According to PET-MAD-S 1.6 (machine-learned potential), Sr3VAsO8 [R3m] (remark: doubtful: the cell and its end members may not have kept one structure) has an enthalpy of mixing ΔH_mix from the R-3m end members Sr₃V₂O₈ and Sr₃As₂O₈ of -2.800 meV/atom.